{"formula": "KNdW2O8", "sg": "No. 12", "xc": "r2SCAN", "rms displacement at 298 K (W, a) [Å]": 0.069, "rms displacement at 298 K (W, b) [Å]": 0.067, "rms displacement at 298 K (W, c) [Å]": 0.067, "rms displacement at 298 K (O, a) [Å]": 0.093, "rms displacement at 298 K (O, b) [Å]": 0.092, "rms displacement at 298 K (O, c) [Å]": 0.091}
{"formula": "Rb2SiS3", "sg": "No. 12", "xc": "r2SCAN+rVV10", "rms displacement at 298 K (Rb, a) [Å]": 0.169, "rms displacement at 298 K (Rb, b) [Å]": 0.168, "rms displacement at 298 K (Rb, c) [Å]": 0.160, "rms displacement at 298 K (Si, a) [Å]": 0.131, "rms displacement at 298 K (Si, b) [Å]": 0.123, "rms displacement at 298 K (Si, c) [Å]": 0.122}
{"formula": "YTiSbO6", "sg": "No. 163", "xc": "r2SCAN", "rms displacement at 298 K (Y, c) [Å]": 0.063, "rms displacement at 298 K (Y, perpendicular to c) [Å]": 0.076, "rms displacement at 298 K (Ti, c) [Å]": 0.086, "rms displacement at 298 K (Ti, perpendicular to c) [Å]": 0.062, "rms displacement at 298 K (Sb, c) [Å]": 0.068, "rms displacement at 298 K (Sb, perpendicular to c) [Å]": 0.056}
{"formula": "aragonite-type SrCO3", "xc": "r2SCAN", "rms displacement at 298 K (O, a) [Å]": 0.121, "rms displacement at 298 K (O, b) [Å]": 0.095, "rms displacement at 298 K (O, c) [Å]": 0.099}
{"formula": "K2Be(C2O4)2", "sg": "No. 62", "xc": "r2SCAN", "rms displacement at 298 K (K, a) [Å]": 0.139, "rms displacement at 298 K (K, b) [Å]": 0.141, "rms displacement at 298 K (K, c) [Å]": 0.140, "rms displacement at 298 K (Be, a) [Å]": 0.128, "rms displacement at 298 K (Be, b) [Å]": 0.126, "rms displacement at 298 K (Be, c) [Å]": 0.117}
{"formula": "ZrS", "sg": "No. 129", "xc": "r2SCAN", "rms displacement at 298 K (Zr, c) [Å]": 0.091, "rms displacement at 298 K (Zr, perpendicular to c) [Å]": 0.093, "rms displacement at 298 K (S, c) [Å]": 0.102, "rms displacement at 298 K (S, perpendicular to c) [Å]": 0.084}
{"formula": "BaMgSe2", "sg": "No. 62", "xc": "r2SCAN+rVV10", "rms displacement at 298 K (Se, a) [Å]": 0.103, "rms displacement at 298 K (Se, b) [Å]": 0.100, "rms displacement at 298 K (Se, c) [Å]": 0.103}
{"formula": "CdSnSbAs", "sg": "I212121", "xc": "r2SCAN+rVV10", "rms displacement at 298 K (Sb, a) [Å]": 0.120, "rms displacement at 298 K (Sb, b) [Å]": 0.125, "rms displacement at 298 K (Sb, c) [Å]": 0.119, "rms displacement at 298 K (As, a) [Å]": 0.117, "rms displacement at 298 K (As, b) [Å]": 0.116, "rms displacement at 298 K (As, c) [Å]": 0.127}
{"formula": "MgGaAlTe4", "sg": "No. 82", "xc": "r2SCAN+rVV10", "rms displacement at 298 K (Mg, c) [Å]": 0.140, "rms displacement at 298 K (Mg, perpendicular to c) [Å]": 0.128, "rms displacement at 298 K (Ga, c) [Å]": 0.112, "rms displacement at 298 K (Ga, perpendicular to c) [Å]": 0.128, "rms displacement at 298 K (Al, c) [Å]": 0.114, "rms displacement at 298 K (Al, perpendicular to c) [Å]": 0.115}
{"formula": "SrMgGe", "sg": "Pnma", "xc": "r2SCAN", "rms displacement at 298 K (Ge, a) [Å]": 0.093, "rms displacement at 298 K (Ge, b) [Å]": 0.086, "rms displacement at 298 K (Ge, c) [Å]": 0.101}
{"formula": "Ba2MgF6", "sg": "No. 164", "xc": "r2SCAN", "rms displacement at 298 K (Ba, c) [Å]": 0.083, "rms displacement at 298 K (Ba, perpendicular to c) [Å]": 0.089, "rms displacement at 298 K (Mg, c) [Å]": 0.094, "rms displacement at 298 K (Mg, perpendicular to c) [Å]": 0.077, "rms displacement at 298 K (F, c) [Å]": 0.107, "rms displacement at 298 K (F, perpendicular to c) [Å]": 0.115}
{"formula": "Co2FeGeO6", "sg": "No. 146", "xc": "r2SCAN+U", "rms displacement at 298 K (O, c) [Å]": 0.069, "rms displacement at 298 K (O, perpendicular to c) [Å]": 0.064}
{"formula": "Na3BO3", "sg": "P21/c", "xc": "r2SCAN", "rms displacement at 298 K (O, a) [Å]": 0.099, "rms displacement at 298 K (O, b) [Å]": 0.116, "rms displacement at 298 K (O, c) [Å]": 0.113}
{"formula": "Co2Si(P2O7)2", "sg": "No. 15", "xc": "r2SCAN+U", "rms displacement at 298 K (Co, a) [Å]": 0.080, "rms displacement at 298 K (Co, b) [Å]": 0.080, "rms displacement at 298 K (Co, c) [Å]": 0.092, "rms displacement at 298 K (Si, a) [Å]": 0.062, "rms displacement at 298 K (Si, b) [Å]": 0.074, "rms displacement at 298 K (Si, c) [Å]": 0.065}
{"formula": "FeVAsO6", "sg": "No. 102", "xc": "r2SCAN+U", "rms displacement at 298 K (O, c) [Å]": 0.061, "rms displacement at 298 K (O, perpendicular to c) [Å]": 0.069}
{"formula": "ZnIn2O4", "sg": "Pnma", "xc": "r2SCAN", "rms displacement at 298 K (O, a) [Å]": 0.080, "rms displacement at 298 K (O, b) [Å]": 0.086, "rms displacement at 298 K (O, c) [Å]": 0.095}
{"formula": "LaYGa2O6", "sg": "Pmc21", "xc": "r2SCAN", "rms displacement at 298 K (La, a) [Å]": 0.066, "rms displacement at 298 K (La, b) [Å]": 0.067, "rms displacement at 298 K (La, c) [Å]": 0.069, "rms displacement at 298 K (Y, a) [Å]": 0.069, "rms displacement at 298 K (Y, b) [Å]": 0.070, "rms displacement at 298 K (Y, c) [Å]": 0.066}
{"formula": "RbNa5Be8O11", "sg": "No. 2", "xc": "r2SCAN", "rms displacement at 298 K (Be, a) [Å]": 0.078, "rms displacement at 298 K (Be, b) [Å]": 0.079, "rms displacement at 298 K (Be, c) [Å]": 0.099, "rms displacement at 298 K (O, a) [Å]": 0.080, "rms displacement at 298 K (O, b) [Å]": 0.082, "rms displacement at 298 K (O, c) [Å]": 0.115}
{"formula": "Sr6(BP4O16)(PO4)", "sg": "I-4c2", "xc": "r2SCAN", "rms displacement at 298 K (O, c) [Å]": 0.111, "rms displacement at 298 K (O, perpendicular to c) [Å]": 0.115}
{"formula": "Mo9Se11", "sg": "P63/m", "xc": "r2SCAN", "rms displacement at 298 K (Mo, c) [Å]": 0.080, "rms displacement at 298 K (Mo, perpendicular to c) [Å]": 0.093, "rms displacement at 298 K (Se, c) [Å]": 0.094, "rms displacement at 298 K (Se, perpendicular to c) [Å]": 0.107}
{"formula": "Zr2TiO6", "sg": "P42/mnm", "xc": "r2SCAN", "rms displacement at 298 K (Zr, c) [Å]": 0.059, "rms displacement at 298 K (Zr, perpendicular to c) [Å]": 0.079, "rms displacement at 298 K (Ti, c) [Å]": 0.064, "rms displacement at 298 K (Ti, perpendicular to c) [Å]": 0.086, "rms displacement at 298 K (O, c) [Å]": 0.070, "rms displacement at 298 K (O, perpendicular to c) [Å]": 0.080}
{"formula": "Cd2UO5", "sg": "No. 15", "xc": "r2SCAN", "rms displacement at 298 K (O, a) [Å]": 0.112, "rms displacement at 298 K (O, b) [Å]": 0.115, "rms displacement at 298 K (O, c) [Å]": 0.120}
{"formula": "VB4O7", "sg": "No. 63", "xc": "r2SCAN+U", "rms displacement at 298 K (V, a) [Å]": 0.055, "rms displacement at 298 K (V, b) [Å]": 0.072, "rms displacement at 298 K (V, c) [Å]": 0.052, "rms displacement at 298 K (B, a) [Å]": 0.057, "rms displacement at 298 K (B, b) [Å]": 0.058, "rms displacement at 298 K (B, c) [Å]": 0.058}
{"formula": "Cu2Al2SeS3", "sg": "No. 5", "xc": "r2SCAN", "rms displacement at 298 K (Cu, a) [Å]": 0.122, "rms displacement at 298 K (Cu, b) [Å]": 0.123, "rms displacement at 298 K (Cu, c) [Å]": 0.121, "rms displacement at 298 K (Al, a) [Å]": 0.089, "rms displacement at 298 K (Al, b) [Å]": 0.090, "rms displacement at 298 K (Al, c) [Å]": 0.091}
{"formula": "Er2O2Se", "sg": "No. 164", "xc": "r2SCAN", "rms displacement at 298 K (Er, c) [Å]": 0.063, "rms displacement at 298 K (Er, perpendicular to c) [Å]": 0.063, "rms displacement at 298 K (O, c) [Å]": 0.070, "rms displacement at 298 K (O, perpendicular to c) [Å]": 0.074, "rms displacement at 298 K (Se, c) [Å]": 0.066, "rms displacement at 298 K (Se, perpendicular to c) [Å]": 0.072}
{"formula": "Ti2Pd2GaBi", "sg": "No. 122", "xc": "r2SCAN", "rms displacement at 298 K (Bi, c) [Å]": 0.078, "rms displacement at 298 K (Bi, perpendicular to c) [Å]": 0.075}
{"formula": "Ca3Al3SbSi2O14", "sg": "P321", "xc": "r2SCAN", "rms displacement at 298 K (Ca, c) [Å]": 0.085, "rms displacement at 298 K (Ca, perpendicular to c) [Å]": 0.103, "rms displacement at 298 K (Al, c) [Å]": 0.068, "rms displacement at 298 K (Al, perpendicular to c) [Å]": 0.076, "rms displacement at 298 K (Sb, c) [Å]": 0.056, "rms displacement at 298 K (Sb, perpendicular to c) [Å]": 0.067}
{"formula": "FePt2O6", "sg": "No. 162", "xc": "r2SCAN", "rms displacement at 298 K (Fe, c) [Å]": 0.076, "rms displacement at 298 K (Fe, perpendicular to c) [Å]": 0.074, "rms displacement at 298 K (Pt, c) [Å]": 0.057, "rms displacement at 298 K (Pt, perpendicular to c) [Å]": 0.050, "rms displacement at 298 K (O, c) [Å]": 0.076, "rms displacement at 298 K (O, perpendicular to c) [Å]": 0.072}
{"formula": "PtSnSe4", "sg": "No. 10", "xc": "r2SCAN+rVV10", "rms displacement at 298 K (Se, a) [Å]": 0.088, "rms displacement at 298 K (Se, b) [Å]": 0.087, "rms displacement at 298 K (Se, c) [Å]": 0.111}
{"formula": "BaBPO5", "sg": "P3221", "xc": "r2SCAN", "rms displacement at 298 K (Ba, c) [Å]": 0.081, "rms displacement at 298 K (Ba, perpendicular to c) [Å]": 0.087, "rms displacement at 298 K (B, c) [Å]": 0.070, "rms displacement at 298 K (B, perpendicular to c) [Å]": 0.081, "rms displacement at 298 K (P, c) [Å]": 0.068, "rms displacement at 298 K (P, perpendicular to c) [Å]": 0.077}
{"formula": "RbZnBe3F9", "sg": "No. 188", "xc": "r2SCAN", "rms displacement at 298 K (F, c) [Å]": 0.157, "rms displacement at 298 K (F, perpendicular to c) [Å]": 0.134}
{"formula": "KTl2UI6", "sg": "R3", "xc": "r2SCAN+U", "rms displacement at 298 K (I, c) [Å]": 0.272, "rms displacement at 298 K (I, perpendicular to c) [Å]": 0.249}